DFT results

Crystal  Space group  System  Functional  Remark  ²⁵Mg isotropic hyperfine coupling constant [MHz]  Anisotropic ²⁵Mg hyperfine coupling constant b (A∥ = a + 2b) [MHz]
rocksalt MgO  -  (Sc_Mg + Vac_O) complex, charge 0, spin 1/2, about C2v symmetry, nucleus: Mg with 5 O at 2.07 to 2.13 Å, 2.94 Å from the atom with the most spin, mean of 2 alike  PBEsol on HSE06 geometries  the isotropic part lacks core polarization  2.17  0.22
4H-SiC  P6_3mc  (Al_Si + Mg_Si) complex, 4H polytype, charge 0, spin 3/2, on the hexagonal site of Si and the quasi-cubic site of Si, about Cs symmetry, nucleus: Mg with 4 C at 2.10 to 2.13 Å, part of the defect, 2.1 Å from the atom with the most spin  PBEsol on HSE06 geometries  the isotropic part lacks core polarization  2.48  -0.35
diamond (C)  -  (Mg_C + O_C) complex, charge +2, spin 1, about C3v symmetry, nucleus: Mg with 1 O at 1.77 Å and 11 C at 1.87 to 2.57 Å, part of the defect, 1.87 Å from the atom with the most spin  PBEsol on HSE06 geometries  the isotropic part lacks core polarization  5.87  3.04
hexagonal GaN  -  (Mg_Ga + Mg_Ga) complex, charge -1, spin 1/2, about Cs symmetry, nucleus: Mg with 4 N at 2.01 to 2.10 Å, part of the defect, 2.1 Å from the atom with the most spin  HSE06  the isotropic part lacks core polarization  4.47  -1.46